First-principles data

compound, theory, r2SCAN valence-band split-off energy [eV], VBM spin splitting (r2SCAN) [meV], valence-band-edge Rashba constant calculated with r²SCAN [eV Å], proportion of spin along one axis at the top of the valence band (r2SCAN meta-GGA) [%], overall proportion of VBM spin polarization along one axis from r2SCAN [%]
chalcopyrite CuGaTe2, r2SCAN with spin-orbit coupling, 0.560, 1, 0.10, 50, 50